Computed values

Crystal, Symmetry, Case, Functional, Result
Mg2Ag3In, Cmmm, "neutral H interstitial, 36-atom cell, from the pure elements", DFT (PBEsol), formation enthalpy 0.43 eV
NiRb2Cl5, "I4mm, No. 107", -, r2SCAN+rVV10, magnetic moment per atom 0.12 μB per atom
BaCuCrTe3, P21/m, "neutral Te interstitial, 24-atom cell", CAM-B3LYP, computed widest band gap in the vicinity of the Fermi level 2.969 eV; computed energy separation between the highest filled and lowest empty states 2.969 eV; net spin magnetisation per cell 12 μB; maximum spin magnetic moment on a single atom 3.420 μB
Hf5Te4, I4/m, -, DFT (PBEsol), electronic density of states near the Fermi level (within about 0.4 eV) 0.549 states/eV per atom